Calculated properties

At the r²SCAN on HSE06 geometries level, a pair made of an Ag dopant on a Zn site and H in an interstitial position in wurtzite zinc(II) oxide (charge +1, spin 1/2, about Cs symmetry, nucleus: O with 4 Zn at 1.96 to 2.04 Å, 3.09 Å from the atom with the most spin) (remark: sensitive to the k-mesh) shows a quadrupole coupling eQVzz/h of ¹⁷O of 0.47 MHz and a net spin on the atom (in its Voronoi cell) of 0.014 electrons.
According to DD-PBE0 on HSE06 geometries, a pair made of H in an interstitial position and H in an interstitial position in rutile (titania) (charge 0, spin 1, about C1 symmetry, nucleus: O with 3 Ti at 1.87 to 2.03 Å, 7.12 Å from the atom with the most spin) (remark: the sign means little, as η is near 1) has a quadrupole coupling eQVzz/h of ¹⁷O of 1.29 MHz.
According to HSE06, a pair made of a N dopant on an O site and a N dopant on an O site in IGZO (P2/m, #10) (Ga and Zn ordered in rows, charge -1, spin 1/2, on the O site with 2 Ga and 2 Zn at a mean 2.03 Å and the O site with 2 Ga and 2 Zn at a mean 2.03 Å, about C1 symmetry, nucleus: O with 2 Ga at 1.87 to 2.19 Å and 2 Zn at 1.97 Å, 2.77 Å from the atom with the most spin) (remark: the sign means little, as η is near 1) has a quadrupole coupling eQVzz/h of ¹⁷O of -2.79 MHz and a field-gradient asymmetry η of 0.97.
At the r²SCAN on HSE06 geometries level, a pair made of a N dopant on an O site and an Al vacancy in theta-aluminium oxide (charge -2, spin 1, on the Al site with 4 O at a mean 1.77 Å and the O site with 3 Al at a mean 1.83 Å, about Cs symmetry, nucleus: O with 4 Al at 1.80 to 2.03 Å, 2.68 Å from the atom with the most spin, mean of 2 alike) shows a quadrupole coupling eQVzz/h of ¹⁷O of -0.93 MHz and a net spin on the atom (in its Voronoi cell) of 0.025 electrons.
At the r²SCAN on HSE06 geometries level, a pair made of a Li dopant on a Mg site and a Li dopant on a Mg site in periclase (magnesia) (charge -1, spin 1/2, about C2v symmetry, nucleus: O with 4 Mg at 2.04 to 2.06 Å and 2 Li at 2.10 to 2.11 Å, 3.12 Å from the atom with the most spin) (remark: HSE06, which gave the structure, may spread the hole too far) shows a quadrupole coupling eQVzz/h of ¹⁷O of -1.77 MHz and a net spin on the atom (in its Voronoi cell) of 0.098 electrons.
At the r²SCAN on HSE06 geometries level, a pair made of a Ge dopant on a Zr site and interstitial O in monoclinic zirconium oxide (P21/c, #14) (charge +1, spin 1/2, about C1 symmetry, nucleus: O with 1 O at 1.32 Å and 2 Zr at 2.21 to 2.84 Å, part of the defect and with the most spin) (remark: the sign means little, as η is near 1) shows a quadrupole coupling eQVzz/h of ¹⁷O of -14.7 MHz.
According to r²SCAN on HSE06 geometries, Mn on La's site in hexagonal La2O3 (P-3m1) (charge +1, spin 3/2, about Cs symmetry, nucleus: O with 1 Mn at 1.83 Å and 3 La at 2.54 to 2.61 Å, 1.83 Å from the atom with the most spin) (remark: this charge is never the stable one) has a quadrupole coupling eQVzz/h of ¹⁷O of 1.48 MHz and a net spin on the atom (in its Voronoi cell) of 0.087 electrons.
At the r²SCAN on HSE06 geometries level, a pair made of a N dopant on an O site and a N dopant on an O site in hafnium dioxide (Pca21, #29) (charge -1, spin 1/2, on the O site with 3 Hf at a mean 2.10 Å and the O site with 4 Hf at a mean 2.18 Å, about C1 symmetry, nucleus: O with 3 Hf at 2.05 to 2.13 Å, 2.81 Å from the atom with the most spin) (remark: this charge is never the stable one; the electron may be partly the host's own) shows a quadrupole coupling eQVzz/h of ¹⁷O of 1.80 MHz and a net spin on the atom (in its Voronoi cell) of 0.024 electrons.